Calculations on Ba2LaFeO6 (Fm-3m) with r2SCAN+U yield a bulk modulus B of 131 GPa. With DFT (PBEsol), we obtain for Sc3Zr3CoIn2 (P-62m) a bulk modulus B of 86 GPa. With r2SCAN+U, we obtain for VO₂F (Cmm2, #35) a bulk modulus B of 28 GPa. With r2SCAN meta-GGA, we obtain for K₇Pd₆(Se₂)₃(BF₄)Se₆ (R3m, #160) a bulk modulus B of 31 GPa. Calculations on NiAlSi (P4₂/mmc, #131) with r2SCAN meta-GGA yield a bulk modulus B of 151 GPa. Calculations on Ti₂V₄O₉ (P3̄c1, #165) with r2SCAN+U yield a bulk modulus B of 209 GPa. With r2SCAN meta-GGA, we obtain for Hf₄Al₄C₅ (P6̄m2, #187) a bulk modulus B of 181 GPa. Calculations on GeRuSe (Pmn2₁, #31) with r2SCAN+rVV10 yield a bulk modulus B of 144 GPa. Calculations on Ga₂OF₄ (P1̄, #2) with r2SCAN meta-GGA yield a bulk modulus B of 98 GPa. With r2SCAN+rVV10, we obtain for CsHgBr3 (Pm-3m) a bulk modulus B of 31 GPa. With r2SCAN meta-GGA, we obtain for CuIrO2 (R-3m) a bulk modulus B of 197 GPa. With r2SCAN meta-GGA, we obtain for NiFe₂GaTe₂ (P6₃/mmc, #194) a bulk modulus B of 36 GPa. Calculations on GeSi2Sb (R-3m) with r2SCAN+D4 yield a bulk modulus B of 37 GPa. Calculations on CoSbSe (P2₁3, #198) with r2SCAN+rVV10 yield a bulk modulus B of 115 GPa. Calculations on Sb2TeSe2 (Pnma) with r2SCAN+D4 yield a bulk modulus B of 19 GPa. Calculations on CuGeF6 (P-1) with r2SCAN+U yield a bulk modulus B of 39 GPa.